{"formula": "gallium phosphide (GaP)", "case": "Sc_Ga center", "xc": "DD-RSH-CAM", "only stable charge state [e]": 0.00}
{"formula": "B1 lead selenide", "case": "Ca_Pb center", "xc": "HSE", "remark": "this method missed its lab check", "only stable charge state [e]": 0.00}
{"formula": "AsIn4P3", "sg": "P-43m, #215", "case": "Bi_P center, atomically ordered alloy", "xc": "HSE", "only stable charge state [e]": 0.00}
{"formula": "galena (lead sulfide)", "sg": "Fm-3m, #225", "case": "Te_S center", "xc": "HSE", "remark": "this method missed its lab check", "only stable charge state [e]": 0.00}